{"compound": "CuHf2P3", "space_group": "P-4m2, No. 115", "method": "LDA", "near-Fermi-level density of states (DOS, window half-width ≈ 0.2 eV) [states/eV per atom]": 0.353}
{"compound": "Zn2Pb2Bi3As", "space_group": "C2, No. 5", "method": "PBEsol", "near-Fermi-level density of states (DOS, window half-width ≈ 0.2 eV) [states/eV per atom]": 0.189, "modulus of rigidity (Hill average) [GPa]": 13.55, "E_Hill [GPa]": 36.44, "Poisson's ratio (Voigt–Reuss–Hill average)": 0.345, "aggregate compressional wave velocity VP [km s⁻¹]": 2.692, "aggregate shear-wave velocity VS [km s⁻¹]": 1.310}
{"compound": "BaPtCuZn", "space_group": "R3m, No. 160", "method": "HSEsol", "near-Fermi-level density of states (DOS, window half-width ≈ 0.2 eV) [states/eV per atom]": 0.357}
{"compound": "YIrInGa4", "space_group": "P4/mmm", "method": "HSE03+SOC", "remark": "doubtful: differences from other cells or methods may come from unequal k-meshes, smearings or other settings", "near-Fermi-level density of states (DOS, window half-width ≈ 0.2 eV) [states/eV per atom]": 0.273}
{"compound": "PtTe2", "space_group": "P-3m1", "system": "+0.5% uniaxial strain along [11-20]", "method": "r²SCAN", "near-Fermi-level density of states (DOS, window half-width ≈ 0.2 eV) [states/eV per atom]": 0.379, "average Fermi velocity [10⁵ m/s]": 5.092, "energy relative to the unstrained structure [meV per atom]": 0.232, "uniaxial stress (tension positive) [GPa]": 0.534}
{"compound": "Sc3As2S", "space_group": "P-3m1, No. 164", "system": "(0001) plane strained biaxially by +3.6%, remaining dimensions unchanged", "method": "rSCAN", "near-Fermi-level density of states (DOS, window half-width ≈ 0.2 eV) [states/eV per atom]": 0.332}
{"compound": "MoSi4C5", "space_group": "P3m1", "method": "GFN1-xTB (tight binding)", "near-Fermi-level density of states (DOS, window half-width ≈ 0.2 eV) [states/eV per atom]": 0.312}
{"compound": "LaGaAl", "space_group": "P63/mmc", "method": "optPBE-vdW", "near-Fermi-level density of states (DOS, window half-width ≈ 0.2 eV) [states/eV per atom]": 0.600, "modulus of rigidity (Hill average) [GPa]": 49.21, "E_Hill [GPa]": 117.5, "elastic tensor component C11 [GPa]": 144.6, "elastic tensor component C12 [GPa]": 36.37, "elastic tensor component C13 [GPa]": 33.68}